Simulation summary

electron-attachment-induced dissociation of gaseous CdBr into Br⁻ and a neutral cadmium atom
functional: CCSD(T)//ωB97X-D3(BJ)
remark: not checked against measurements
thermochemical threshold at 0 K: -1.89 eV

4-formula-unit SrTiO3 perovskite supercell with 1 La substituted for Sr and 1 Al for Ti, lowest arrangement found, (001) film at +2% biaxial strain, space group P1, pseudocubic axes a ≤ b
functional: LDA
remark: the same calculation in r2SCAN+rVV10 missed its lab check; functionals disagree on how polar it is; for one orientation of the dopants; the cell is polar, so this may be a frozen ferroelectric's response; its symmetry isn't settled; r2SCAN+rVV10 missed a lab check of how strain shifts anatase's soft mode; omits the quantum motion that keeps real SrTiO3 non-polar
a-axis soft-mode frequency: 27 1/cm
soft-mode wavenumber along b: 27 1/cm
polar soft-mode frequency ω_SM along c: 137 1/cm
soft-mode fraction of the ionic dielectric constant along a: 0.30
proportion of the ionic dielectric response along b arising from the soft phonon: 0.39
Δε_soft/ε_ion along c: 0.17

amorphous InGaZnO_x (In/Ga/Zn molar ratio 2/2/1), O atom (bonded to 2 In, 1 Ga and 1 Zn at 2.05 to 2.24 Å), defect-free, quenched sample 2
functional: LAK on r2SCAN geometries
remark: such values missed their lab check; a learned potential made the glass
¹⁷O C_Q: -2.97 MHz

In in I4/mmm
functional: PBEsol
remark: not checked against measurements
a-axis ρ₀λ figure of merit in the constant-mean-free-path approximation: 7.45 ×10⁻¹⁶ Ω m²
product of bulk resistivity and electron mean free path for current along c, with constant mean free path: 7.04 ×10⁻¹⁶ Ω m²
orientation-averaged ρ₀λ figure of merit in the constant-mean-free-path approximation: 7.31 ×10⁻¹⁶ Ω m²

extra Zn atom in H-free amorphous silicon oxycarbide with 9% C, charge 0, mean over cells
functional: r2SCAN
remark: the glass is a bond-switching model
QTAIM charge of Zn at the start of migration: 0.64 e
net spin moment at the start of migration: 0 μB
Zn nearest-neighbor distance before migration: 2.45 Å
initial-state strain energy of the glass matrix for migration: 2.55 eV

B substituting for one Ir atom at a depth of 2.2 Å in Ir(111), B relaxes off the site
functional: r2SCAN+rVV10 on rescaled rev-vdW-DF2 geometries
remark: the same calculation in rev-vdW-DF2 missed its lab check on pure metals
ΔE_sub (B from BH3(g) − 3/2 H2(g), Ir to Ir(s)): -0.13 eV
E_seg (vs. equivalent site 4.4 Å deep, negative when this site is preferred): -0.83 eV

Ti2AlC in P63/mmc, hydrogen trapped by the titanium vacancy
functional: RPBE on rescaled r2SCAN geometries
remark: not checked against measurements; the lone vacancy reconstructs, with one Al atom moved from its own site to a site of Ti
log₁₀ c_v for 50% H trapping at 100 °C (c_v in vacancies per host atom): -10.5
log₁₀ c_v for 50% H trapping at 400 °C (c_v in vacancies per host atom): -5.8
log₁₀ c_v for 50% H trapping at 800 °C (c_v in vacancies per host atom): -3.6

amorphous InGaZnO4 generated with a cooling rate of 3 K/ps, O atom (bonded to 1 In, 1 Ga and 2 Zn at 1.88 to 2.27 Å), defect-free, quenched sample 8
functional: r2SCAN
remark: such values missed their lab check; a learned potential made the glass; the sign means little, as η is near 1
¹⁷O C_Q: -3.80 MHz
EFG asymmetry parameter η: 0.98

wurtzite Al0.67Sc0.33N doped with 4.17% Y on the cation sites, stress-free, one quasi-random Al30Sc16Y2N48 cell, lowest unconstrained path found for polarization reversal in 48 formula units
functional: HSE06 on r2SCAN+rVV10 geometries
theoretical E_g (at the transition state): 3.62 eV

clean Mo(110) surface, reaction [C5H14NSi]* + Hf(NMe2)4 → NMe2* + [C5H14NSi]Hf(NMe2)3* (Hf(NMe2)4 = tetrakis(dimethylamido)hafnium) at a full inhibitor layer of (dimethylamino)trimethylsilane (bound by SiMe3(NMe2) → SiC5H14N* + ½ H2; 2.0 per nm²), 1.54 nm² cell
functional: r2SCAN+rVV10
Bader charge on the reacting Mo atom in the transition state: 0.26 e
Bader charge on the reacting Hf atom in the transition state: 2.39 e

amorphous indium-zinc oxide (5:1 In:Zn), O atom (bonded to 3 In and 1 Zn; 3.67 Å from the defect) at interstitial H (charge +1; as a hydroxyl; nearest metals In at 2.4 Å, Zn at 2.5 Å, In at 2.6 Å, Zn at 2.9 Å and In at 3.2 Å)
functional: r2SCAN
remark: such values missed their lab check; a learned potential made the glass
¹⁷O C_Q: 2.69 MHz
EFG asymmetry parameter η: 0.39

Si2H6 adsorbate on a bare m-ZrO2(-111) slab, coverage 0.75 per nm², intact
functional: r2SCAN+rVV10
remark: at best metastable, as a reacted form is lower in r2SCAN+rVV10
minimum H-Zr distance between adsorbate H and surface Zr: 2.09 Å
minimum Si-O distance between adsorbate Si and surface O: 1.72 Å
largest change in d(Si–H) from the free to the adsorbed molecule: 0.154 Å
largest Si-Si bond length change, adsorbed minus free molecule: 0.066 Å

amorphous InGaZnO_x (In/Ga/Zn molar ratio 1/1/4), O atom (neighbours Ga at 1.86 Å (which has 4 O), Zn at 1.94 Å (4 O), In at 2.21 Å (5 O); 2.61 Å from the defect) at an O vacancy (charge +2; the missing O was bonded to 2 In and 2 Zn; nearest metals Zn at 2.4 Å, In at 2.4 Å, In at 2.4 Å, Zn at 2.9 Å and Zn at 3.4 Å), 1 eV broadening, energy scale calibrated to ZnO's measured peak
functional: r2SCAN with half a core hole
remark: such values missed their lab check; a learned potential made the glass
oxygen K-edge photoabsorption onset (defined by σ reaching 0.25 Mb): 531.74 eV
centroid energy of the O K-edge absorption spectrum between 528 and 548 eV: 538.31 eV
energy position of peak 1 of 2 in the O K-edge X-ray absorption near-edge structure: 535.0 eV
photon energy of O K-edge absorption peak 2 of 2: 542.4 eV

amorphous InGaZnO_x (In/Ga/Zn molar ratio 1/3/2), O atom (neighbours Ga at 1.88 Å (which has 5 O), Ga at 2.10 Å (5 O), In at 2.27 Å (6 O), In at 2.36 Å (4 O); 1.99 Å from the defect) at an O vacancy holding one H (charge -1; as H on metal; the missing O was bonded to 1 In, 1 Ga and 2 Zn; nearest metals Ga at 1.5 Å, Zn at 1.9 Å, Zn at 2.6 Å, In at 2.7 Å and Ga at 3.6 Å)
functional: r2SCAN ΔSCF
remark: not checked against measurements; a learned potential made the glass; it may ionize in a larger cell; metals trap two of the electrons, and in HSE06 such forms are almost never as stable as charge +1; without the cell's charged background, about 0.2 eV higher per unit of positive charge
O 1s BE shift vs. mean O BE of the defect-free film: -1.13 eV

Ca-Zr codoped zincblende GaN with 25% and 25% of the cations replaced, respectively, stress-free, one quasi-random Ga24Ca12Zr12N48 cell
functional: LDA
remark: not checked against measurements
cell length a: 4.751 Å

unsupported (001) nanosheet comprising 2 cationic layers of orthorhombic Pca21-HfO2, polar axis c, in-plane lattice relaxed, with areas as cut, bare, faces named by its polarization as cut
functional: r2SCAN+rVV10
remark: not checked against measurements; the film left that phase as it relaxed, and what it became depends on the search
mean cation–O bond length for 2-coordinate O on the negatively polarized surface: 1.95 Å
mean Bader charge on O atoms coordinated to 2 cations on the negatively poled surface: -1.22 e
mean cation–O bond length for 4-coordinate O on the negatively polarized surface: 2.21 Å
mean Bader charge on O atoms coordinated to 4 cations on the negatively poled surface: -1.37 e

gas-phase reaction GeH3Cl → GeH2 + HCl
functional: transition-state theory on ωB97M-V//PBE0-D3(BJ)
remark: not checked against measurements
log10 of the high-pressure-limit unimolecular rate constant k∞ in s⁻¹ at 200 °C: -11.2
log10 of the high-pressure-limit unimolecular rate constant k∞ in s⁻¹ at 300 °C: -6.7
log10 of the high-pressure-limit unimolecular rate constant k∞ in s⁻¹ at 400 °C: -3.6

the gas-phase reaction SnBr3 → SnBr2 + Br
functional: ωB97M-V//PBE0-D3(BJ)
bond strength as the dissociation enthalpy at T = 298 K: 134.1 kJ/mol
ΔG (298 K, 1 bar): 97 kJ/mol
ΔG (500 K, 1 bar): 70 kJ/mol
ΔG (700 K, 1 bar): 43 kJ/mol

amorphous InGaZnO_x (In/Ga/Zn molar ratio 1/1/2), Zn atom (bonded to 4 O; 3.83 Å from the defect) at interstitial H (charge -1; as a hydroxyl; nearest metals Zn at 2.3 Å, In at 2.5 Å, In at 2.8 Å, Zn at 2.8 Å and Ga at 3.1 Å)
functional: r2SCAN
remark: not checked against measurements; a learned potential made the glass; it may ionize in a larger cell; metals trap two of the electrons, and in HSE06 such forms are almost never as stable as charge +1; includes a lasting rearrangement of the glass; without the cell's charged background, about 0.2 eV higher per unit of positive charge; with the core hole its sign may differ
Zn 1s BE shift (initial state only) vs. mean Zn BE of the defect-free film: -0.23 eV
initial-state contribution to the Zn 1s binding energy shift, referenced to the same atom with no defect present: -0.15 eV

clean Ru(0001), reaction Cu(acac)2 → Cu(acac)* + acac* (dissociative adsorption), 1.01 nm² cell
functional: r2SCAN+rVV10
remark: not checked against measurements
reaction energy from separated reactants to product: -3.59 eV

MoO2Cl2 adsorbed on Ge(100)-(2×1), with one H on each dimer atom, coverage 0.78 per nm², intact
functional: r2SCAN+rVV10
remark: at best metastable, as a reacted form is lower in r2SCAN+rVV10
shortest adsorbate-surface Mo(ads)···H(surf) contact (non-bonded): 2.59 Å
largest change in d(Mo–Cl) from the free to the adsorbed molecule: 0.017 Å
largest change in d(Mo–O) from the free to the adsorbed molecule: 0.011 Å

aqueous cleavage of the Si-N bond of Si(SiH3)2(NH2)-NHSiH3 (a cluster model of silicon-rich nitride) by acid hydrolysis with H3O⁺, 3 further explicit waters, etchant at 1 mol/L, associative path
functional: ωB97M-V/SMD//B3LYP-D4
remark: this method missed its lab check; ωB97M-V's Si-N barriers are far below those from measured etch rates
gas-phase electronic contribution to the activation free energy at 25 °C: 50.4 kJ/mol
continuum solvation component of the Gibbs free energy barrier at 25 °C: -22.7 kJ/mol
ΔZPE‡ at 25 °C: -3.1 kJ/mol
thermal enthalpy part of the Gibbs energy barrier at 25 °C: -6.4 kJ/mol
−TΔS contribution to ΔG‡ at 25 °C: 13.0 kJ/mol

neutral Te atom interacting with a neutral Ir atom in vacuum, lowest electronic state found, spin-unrestricted
functional: scalar-relativistic r2SCAN
net number of unpaired spins at a separation of 1.6 Å: 1
net number of unpaired spins at a separation of 1.8 Å: 1
net number of unpaired spins at a separation of 2 Å: 3
net number of unpaired spins at a separation of 2.2 Å: 3

amorphous InGaZnO_x (In/Ga/Zn molar ratio 2/1/3), O atom (bonded to 1 In, 1 Ga and 1 Zn; 3.99 Å from the defect) at an O vacancy holding two H (charge 0; as two H on metals; the missing O was bonded to 1 In and 2 Zn; nearest metals Zn at 2.2 Å, In at 2.2 Å, Zn at 2.4 Å, In at 2.9 Å and Zn at 3.2 Å)
functional: HSE06 on r2SCAN geometries
remark: such values missed their lab check; a learned potential made the glass
¹⁷O C_Q: -2.61 MHz